Simulation summary

| Formula | Symmetry | Case | Functional | Remark | E$_{vac}$ − E$_{CBM}$ [eV] | expt. |
|---|---|---|---|---|---|---|
| (1 0 0) strontium trisulfide surface | Aea2 | 16.9 Å film | HISS | - | 2.7 | - |
| Pb$_{2}$KC$_{2}$O$_{6}$F | P6$_{3}$/mmc | 2D sheet, 1 layer | rVV10 | - | 2.3 | - |
| (1 0 0) Cr$_{2}$Sr$_{3}$O$_{8}$ surface | C2 | 8.6 Å film | HSE | - | 3.4 | - |
| Sn$_{2}$S$_{3}$Se | Cm | 2D sheet, 2 layers | PBEsol+D3 | doubtful | 5.4 | - |
| RaAs2O6 | P-31m | (10-11) surface, 13.9 Å film | HSE | - | 2.7 | - |
| MgAs$_{2}$ | - | (001) surface slab, about 8 Å thick, with Bi for the outermost As | r2SCAN-L | - | 3.2 | - |
| rhodium(III) bromide | C2/m | 2D sheet, 1 layer | LDA | - | 4.7 | - |
| Si$_{2}$Se | - | neutral point defect $\mathrm{v_{Si}}$ (next to 4 Si) in a sheet, 24-atom cell | LDA | doubtful | 4.5 | - |
| (0 0 1) Gd2S3-type yttrium oxide surface | Pnma | 6.4 Å film | HSEsol | - | 3.4 | Y2O3 (Ia-3): electron affinity = 1.84 eV |
| Co4InO8 | F-43m | (001) surface, 4.1 Å film | HSE12 | doubtful: this k-mesh is coarse for a metal | 5.4 | - |
| Zr$_{3}$HfS$_{8}$ | R$\bar{3}$m | 2D sheet, 3 layers | rVV10 | - | 5.5 | - |
| Th$_{2}$S$_{2}$SeH$_{2}$ | - | point defect $\mathrm{Ce_{Th}}$ in a sheet, 25% Ce | GGA-PBEsol | doubtful | 6.0 | - |
| NbS$_{2}$H | - | 2D sheet | GGA-PBEsol | - | 4.3 | - |
| Mo2VSe5Te | - | sheet | r²SCAN | doubtful | 5.3 | - |
| (1 0 1) Ga$_{2}$MgTe$_{4}$ surface | I$\bar{4}$2m | 10.7 Å film | r²SCAN | - | 4.1 | - |
| (0 1 0) strontium disulfide surface | C2/c | 11.2 Å film | GGA-PBEsol | - | 3.1 | - |
| (11$\bar{2}$0) Ti$_{2}$TaO$_{6}$ surface | P$\bar{3}$1m | 9.9 Å film | HSE12s | doubtful: this k-mesh is coarse for a metal | 3.7 | - |
| Co$_{2}$TeO$_{3}$Cl$_{2}$ | - | point defect $\mathrm{N_{O}}$ (site 2 of 2) in a sheet, 1 in 12 | r²SCAN | - | 6.2 | - |
| romarchite (tin monoxide) | - | 2D sheet, 3 layers | LDA | - | 4.0 | SnO (P4/nmm): electron affinity = 3.8 eV (printed film about 4 nm thick, UPS) |
| (0 1 0) CsCl$_{2}$ surface | C2/m | 7.1 Å film | GGA-PBEsol | - | 3.8 | - |
| ZrCu$_{2}$S$_{3}$ | P2$_{1}$/m | 2D sheet, 3 layers | HISS | - | 4.5 | - |
| Mg2Cd3SSe4 | R3m | (11-20) surface, 6.3 Å film | TASK | - | 2.7 | - |
| Ga$_{5}$InTeSe$_{5}$ | Cm | 2D sheet, 1 layer | HSE12s | doubtful | 3.6 | - |
| (1 1 0) Hg$_{2}$SeTe surface | I$\bar{4}$2d | 9.0 Å film | r²SCAN | - | 4.4 | - |
| thallium fluoride | - | (010) surface slab, about 9 Å thick, with K for the outermost Tl | rVV10 | - | 1.6 | - |
| MoW$_{2}$Ta$_{2}$S$_{10}$ | - | 2D sheet | LDA | - | 5.8 | - |
| Bi$_{2}$Sb$_{4}$S$_{4}$Te$_{5}$ | - | 2D sheet | GGA-PBEsol | - | 4.7 | - |
| (11$\bar{2}$0) TlBaAs surface | P3m1 | 6.9 Å film | r2SCAN+D4 | - | 2.5 | - |
| (11$\bar{2}$0) manganese antimonate surface | P$\bar{3}$1m | 7.8 Å film | HSE12s | - | 5.7 | - |
| KCd2Zn2As3 | R-3m | (11-20) surface, 8.4 Å film | GGA-PBEsol | - | 3.6 | - |
| (0 0 1) LaSeO$_{3}$F surface | P2$_{1}$/m | 13.4 Å film | HISS | - | 0.8 | - |
| B2NP | P-4m2 | (100) surface, 10.1 Å film | BEEF-vdW | - | 5.1 | - |